Computed values

When rhombohedral TiBe₂GeO₆ (R3, rhombohedral) is calculated with MACE-MPA-0 (machine-learned potential), the elastic stiffness constant C44 is 5.91 GPa. We ran PBE on Na (Im-3m) and found that its elastic stiffness constant C44 is 6.17 GPa and its Voigt-Reuss-Hill Poisson ratio ν_VRH is 0.347. Experiment gives it a C44 of 4.19 GPa (single crystal, 299 K, low reliability) and a Poisson's ratio of 0.342 (bcc). We ran EAM (force field) on AgCu (P4/mmm) and found that its elastic stiffness constant C44 is 57.51 GPa, its Voigt-Reuss-Hill Poisson ratio ν_VRH is 0.349, its polycrystalline longitudinal sound velocity is 4.527 km s⁻¹, its shear sound speed (polycrystalline) is 2.178 km s⁻¹ and its Debye temperature from elastic wave velocities is 298.0 K. We ran LDA on face-centered cubic palladium and found that its elastic stiffness constant C44 is 80.18 GPa, its Voigt-Reuss-Hill Poisson ratio ν_VRH is 0.387, its polycrystalline longitudinal sound velocity is 4.929 km s⁻¹, its shear sound speed (polycrystalline) is 2.117 km s⁻¹ and its Debye temperature from elastic wave velocities is 294.3 K. In experiments on it, the C44 is 72 GPa (fcc, 300 K), the Poisson's ratio is 0.385 (fcc), the longitudinal speed of sound is 4540 m/s (fcc, 293 K), the transverse speed of sound is 1.958 km/s (298 K, quasi-isotropic) and the Debye temperature is 275 K (fcc, calorimetric, approximate).